Computed values

compound & functional & ΔE$_{ZPE}$ upon adsorption [eV] & q$_{ads}$ (Bader) [e] & work function shift on adsorption at 1 adsorbate per 1.0 nm² [eV] & highest harmonic vibrational frequency of the adsorbate [cm-1] \\
\hline
CH$_2$CHCCH on Al-terminated NiAl(100) & rev-vdW-DF2 & 0.02 & -2.92 & -0.13 & 2983 \\